Relaxed structures from a DFT study of the aqueous equilibrium [Ba(C5H7O2)(H2O)7]⁺ + H2O ⇌ [Ba(C5H7O2)(OH)(H2O)7] + H⁺; ligand, in any protonation state: acetylacetonate

They can include metastable forms and fragments. Learned potentials proposed many of the starting structures.

A dissolved species (1 Ba, 5 C, 21 H and 9 O atoms, charge +1, singlet), relaxed in B3LYP-D4 in a continuum of water:
36
pbc="F F F"
Ba -0.234 0.866 0.65
C 1.135 -0.513 -3.935
C 0.9 -0.735 -2.454
O 0.955 0.287 -1.706
C 0.636 -2.059 -2.013
C 0.497 -2.498 -0.678
C 0.286 -3.976 -0.425
O 0.535 -1.744 0.349
H 0.411 0.229 -4.31
H 1.049 -1.435 -4.526
H 2.14 -0.084 -4.078
H 0.603 -2.829 -2.784
H 0.26 -4.57 -1.348
H -0.661 -4.115 0.123
H 1.093 -4.351 0.226
O -0.337 3.161 2.578
O -2.16 -0.339 -1.092
O 2.36 1.972 0.666
O 0.963 0.767 3.291
O -0.871 3.068 -0.988
O -2.708 1.921 1.682
O -1.422 -1.371 2.164
H -0.723 -1.863 1.675
H -2.257 2.55 2.275
H 1.928 0.725 3.383
H -1.113 3.95 -0.666
H -1.747 -1.05 -1.612
H 2.659 2.708 1.222
H 0.225 2.637 3.181
H -0.427 3.225 -1.836
H 0.621 0.189 3.99
H -1.231 -1.516 3.102
H 0.065 4.041 2.54
H -2.973 -0.734 -0.742
H 2.879 2.047 -0.149
H -3.334 1.44 2.245

A dissolved species (1 Ba, 5 C, 19 H and 8 O atoms, charge +1, singlet), relaxed in B3LYP-D4 in a continuum of water:
33
pbc="F F F"
Ba 1.353 0.204 -0.085
C -3.148 -0.616 -2.063
C -2.128 -0.662 -0.946
O -0.906 -0.762 -1.293
C -2.588 -0.6 0.389
C -1.8 -0.689 1.566
C -2.517 -0.724 2.9
O -0.532 -0.743 1.597
H -2.913 0.231 -2.729
H -4.179 -0.515 -1.698
H -3.066 -1.534 -2.667
H -3.667 -0.54 0.529
H -3.608 -0.64 2.804
H -2.144 0.096 3.536
H -2.273 -1.668 3.415
O 2.597 2.733 -0.242
O 2.473 0.469 2.475
O 0.674 0.724 -2.866
O 3.892 -0.199 -1.244
O -0.615 2.227 0.214
O 2.014 -2.515 0.015
H 3.555 2.883 -0.242
H -1.518 1.868 0.262
H 2.87 -2.952 -0.117
H 4.248 -1.054 -1.532
H 3.349 0.813 2.706
H 1.113 0.336 -3.637
H 4.37 0.459 -1.773
H 2.208 -0.074 3.233
H 1.431 -3.206 0.364
H 2.222 3.529 0.166
H -0.685 2.991 -0.378
H -0.083 0.128 -2.661

A dissolved species (1 Ba, 5 C, 17 H and 7 O atoms, charge +1, singlet), relaxed in B3LYP-D4 in a continuum of water:
30
pbc="F F F"
Ba 1.163 -0.759 -0.101
C -3.417 0.447 -1.771
C -2.237 0.503 -0.821
O -1.265 -0.276 -1.076
C -2.301 1.405 0.266
C -1.322 1.599 1.27
C -1.604 2.619 2.354
O -0.213 0.982 1.344
H -3.072 0.682 -2.792
H -4.224 1.139 -1.496
H -3.815 -0.582 -1.795
H -3.204 2.01 0.344
H -1.576 2.12 3.338
H -0.803 3.377 2.356
H -2.574 3.12 2.232
O 0.132 -3.179 0.835
O 2.387 -0.98 2.41
O 2.209 1.676 -0.987
O 1.17 -1.86 -2.673
O 3.881 -1.245 -0.761
H 0.483 -3.731 1.55
H -0.558 -3.716 0.416
H 1.924 -0.813 3.246
H 3.094 -1.604 2.638
H 1.717 2.511 -0.999
H 2.92 1.793 -1.635
H 0.383 -1.983 -3.226
H 1.885 -2.313 -3.146
H 4.217 -2.114 -1.03
H 4.62 -0.83 -0.291

A dissolved species (1 Ba, 5 C, 21 H and 9 O atoms, charge +1, singlet), relaxed in B3LYP-D4 in a continuum of water:
36
pbc="F F F"
Ba 0.471 1.002 0.19
C -2.738 -2.313 -1.906
C -1.704 -1.862 -0.898
O -1.41 -0.619 -0.903
C -1.142 -2.822 -0.033
C -0.143 -2.603 0.951
C 0.299 -3.786 1.79
O 0.422 -1.493 1.188
H -3.678 -1.762 -1.735
H -2.939 -3.392 -1.861
H -2.392 -2.05 -2.92
H -1.514 -3.842 -0.131
H 1.385 -3.933 1.665
H 0.126 -3.557 2.855
H -0.224 -4.716 1.531
O -1.476 3.018 -0.221
O 2.051 3.005 -1.074
O -1.27 1.249 2.477
O 0.952 3.021 2.233
O 1.94 -0.26 -1.947
O 2.946 0.524 1.477
O -0.423 0.967 -2.797
H -1.383 3.736 -0.865
H -1.984 3.402 0.51
H 2.033 3.933 -0.793
H 2.154 3.041 -2.037
H -1.383 0.543 3.131
H -0.707 1.915 2.91
H 0.759 3.96 2.091
H 1.763 3.012 2.765
H 2.842 -0.008 -2.197
H 1.368 0.098 -2.653
H 3.738 1.061 1.318
H 3.275 -0.386 1.547
H -1.044 0.343 -2.349
H -0.972 1.576 -3.31

A dissolved species with 12 outer waters (1 Ba, 5 C, 45 H and 21 O atoms, charge +1, singlet), relaxed in B3LYP-D4 in a continuum of water:
72
pbc="F F F"
Ba 0.084 0.149 0.34
C 2.013 -1.42 -4.048
C 1.505 -1.61 -2.635
O 1.611 -0.623 -1.839
C 0.948 -2.87 -2.3
C 0.513 -3.29 -1.028
C -0.016 -4.695 -0.864
O 0.54 -2.565 0.025
H 1.49 -0.568 -4.513
H 1.875 -2.313 -4.67
H 3.084 -1.162 -4.018
H 0.895 -3.606 -3.101
H 0.007 -5.274 -1.796
H -1.053 -4.644 -0.493
H 0.576 -5.217 -0.093
O 0.069 2.268 2.405
O -1.691 -0.441 -1.823
O 2.776 1.133 0.732
O 1.155 -0.778 2.885
O -0.039 2.626 -1.072
O -2.555 1.116 1.116
O -1.643 -2.052 1.499
H -0.871 -2.566 1.173
H -2.611 1.122 2.095
H 1.714 -1.56 2.654
H -0.869 3.09 -0.813
H -1.268 -0.849 -2.593
H 2.867 1.371 1.678
H 0.937 2.231 2.869
H -0.082 2.512 -2.053
H 0.416 -1.105 3.445
H -1.562 -1.981 2.474
H -0.043 3.187 2.121
H -2.331 -1.121 -1.481
H 2.842 1.984 0.237
H -3.406 0.754 0.782
O 2.645 -2.803 1.792
H 1.908 -2.888 1.146
H 3.305 -2.246 1.314
O -4.83 0.29 -0.257
H -4.519 0.829 -1.029
H -5.736 0.573 -0.068
O -1.227 -1.369 4.155
H -1.42 -1.77 5.015
H -1.571 -0.442 4.19
O -2.498 3.452 -0.246
H -2.817 4.249 0.202
H -2.575 2.707 0.404
O 4.299 -1.105 0.337
H 3.817 -0.247 0.436
H 5.178 -0.945 0.71
O -2.004 1.223 3.834
H -1.22 1.704 3.47
H -2.401 1.809 4.496
O 2.535 3.388 -0.788
H 2.749 4.308 -0.575
H 1.548 3.321 -0.833
O 2.462 1.48 3.472
H 2.058 0.573 3.468
H 2.947 1.577 4.304
O -3.499 1.654 -2.225
H -3.181 2.394 -1.667
H -2.785 0.978 -2.17
O 0.179 2.147 -3.765
H 1.147 1.987 -3.619
H 0.133 2.925 -4.34
O -3.451 -2.095 -0.575
H -2.916 -2.138 0.25
H -4.087 -1.363 -0.421
O 2.736 1.585 -2.959
H 2.388 0.774 -2.503
H 2.824 2.256 -2.253

A dissolved species with 12 outer waters (1 Ba, 5 C, 43 H and 20 O atoms, charge +1, singlet), relaxed in B3LYP-D4 in a continuum of water:
69
pbc="F F F"
Ba -0.056 -1.062 0.39
C -4.117 -0.993 -2.422
C -3.349 -1.431 -1.195
O -2.107 -1.657 -1.347
C -4.049 -1.551 0.031
C -3.513 -1.981 1.268
C -4.452 -2.148 2.442
O -2.283 -2.24 1.474
H -3.69 -0.042 -2.784
H -5.189 -0.856 -2.232
H -3.978 -1.736 -3.225
H -5.119 -1.348 0.005
H -5.492 -1.896 2.196
H -4.109 -1.509 3.273
H -4.405 -3.19 2.797
O 1.799 1.131 0.559
O 0.04 -0.277 3.186
O -0.016 -0.29 -2.338
O 2.594 -1.856 -0.398
O -1.945 1.037 0.504
O 0.867 -3.31 1.863
H 2.529 0.97 -0.086
H -2.837 0.66 0.597
H 1.778 -3.095 2.159
H 3.042 -2.087 0.447
H 0.979 -0.021 3.338
H 0.559 -0.686 -3.044
H 3.082 -1.071 -0.741
H -0.476 0.519 3.394
H 0.313 -3.319 2.673
H 1.526 2.061 0.378
H -2.02 1.692 -0.242
H -0.895 -0.722 -2.403
O 3.737 0.483 -1.283
H 3.5 0.828 -2.181
H 4.666 0.712 -1.135
O 3.42 -2.246 2.227
H 4.252 -2.575 2.599
H 3.296 -1.332 2.581
O -2.09 2.95 -1.406
H -1.843 3.68 -0.798
H -1.302 2.826 -1.976
O 2.822 1.364 -3.684
H 3.333 1.97 -4.241
H 2 1.852 -3.424
O 2.775 -3.285 -2.723
H 3.7 -3.534 -2.873
H 2.762 -2.873 -1.824
O -1.177 4.668 0.613
H -1.223 4.09 1.414
H -1.363 5.572 0.909
O 2.724 0.312 2.973
H 2.501 0.761 2.116
H 3.261 0.937 3.481
O -1.059 2.682 2.515
H -0.094 2.59 2.496
H -1.385 2.036 1.841
O 1.192 3.663 -0.302
H 0.4 4.155 0.024
H 1.93 4.291 -0.281
O 0.452 2.375 -2.667
H 0.788 2.775 -1.834
H 0.238 1.432 -2.462
O -1.098 -2.791 3.853
H -1.679 -2.675 3.058
H -0.676 -1.91 3.922
O 1.733 -1.188 -4.2
H 2.283 -0.381 -4.117
H 2.212 -1.907 -3.724

A dissolved species (1 Ba, 5 C, 22 H and 10 O atoms, singlet), relaxed in B3LYP-D4 in a continuum of water:
38
pbc="F F F"
Ba -0.87 -0.206 -0.049
C 3.676 0.979 -1.892
C 2.74 0.302 -0.917
O 1.608 -0.069 -1.377
C 3.166 0.125 0.416
C 2.458 -0.537 1.457
C 3.149 -0.696 2.795
O 1.286 -1.006 1.357
H 3.888 0.29 -2.727
H 4.623 1.292 -1.432
H 3.172 1.861 -2.323
H 4.166 0.485 0.66
H 2.528 -0.23 3.578
H 3.223 -1.769 3.038
H 4.153 -0.252 2.817
O -3.265 -0.906 -1.628
O -2.132 0.12 2.564
O -0.429 1.265 -2.504
O 0.444 2.138 0.865
O 0.124 -2.369 -1.686
O -4.099 -0.439 0.858
O -2.979 1.839 0.073
O -2.39 -2.469 0.957
H -3.592 1.099 0.357
H -5.024 -0.516 1.132
H 0.255 3.007 0.479
H 0.902 -1.795 -1.838
H -2.181 1.022 2.912
H -2.604 -3.168 0.323
H -0.775 0.961 -3.356
H -3.581 -0.239 -2.254
H -0.223 -2.572 -2.568
H 1.413 2.06 0.835
H -3.192 -1.867 0.972
H -3.327 2.151 -0.775
H -3.781 -0.745 -0.785
H -3.009 -0.038 2.106
H 0.481 0.894 -2.44
